Crystal & Method & ΔHf [eV atom⁻¹] \\
\hline
argyrodite Li₆O(PO₄)Cl & DFT (r2SCAN) & -2.36 \\